Computed values

Formula	Symmetry	System	Functional	Theoretical band gap [eV]
HfGaAl	P4/nmm	(100) surface, 3.8 Å film	HSE06	0.00
Zr₅In₃	Fmmm, no. 69	(110) surface, film thickness 10.2 Å	HSE06	0.00
KAs	P2₁2₁2₁, no. 19	(001) surface, film thickness 5.8 Å	PBEsol	0.96
ScBi4SbTe9	Cm	sheet, 2 layers	rVV10	0.63
NbW	-	(111) slab, thickness ~7 Å, V replacing the outermost Nb atoms	HSE06	0.00
Fe6GaGe	Fm-3m	-	LDA (VWN)	0.00
HfTiN₂	P6₃/mmc, no. 194	(112̄0) surface, film thickness 7.7 Å	PBEsol	0.00
InGaB₂As₄	Cm, no. 8	-	r²SCANh	0.90